Calculated properties

We ran DFT (PBE) on a Co(111) slab [Fm-3m] (thickness t = 4.0 Å) and found that its density of states within about 0.2 eV of the Fermi level is 0.751 states/eV per atom, its spin polarisation near the Fermi level is -57.29 % and its largest spin moment on one atom is 1.728 μB.